Compound	Space group	Method	Calculated band gap E_g [eV]
BiSc15Mo8O48	Fmm2, No. 42	r2SCANh	2.43